crystal	case	theory	remark	areal number density of film Zr to electrode Cu contacts [per nm²]	smallest interatomic separation between film-side Zr and electrode-side Cu [Å]	average Zr(film)–Cu(electrode) bond length [Å]	areal number density of film Ti to electrode Cu contacts [per nm²]	smallest interatomic separation between film-side Ti and electrode-side Cu [Å]	average Ti(film)–Cu(electrode) bond length [Å]
short-circuited Cu(001)/PbZr₀.₅Ti₀.₅O₃(001)/Cu(001) capacitor with a tetragonal P4mm film	16 cation planes thick, ending in (Zr,Ti)O2 below and PbO above, ordered alloy, fcc Cu strained to fit the film, single domain, polarized away from the top interface, at the interface that the polarization points toward	r²SCAN+rVV10	not checked against measurements; an interface reacted	15.7	2.58	3.22	12.6	2.91	2.93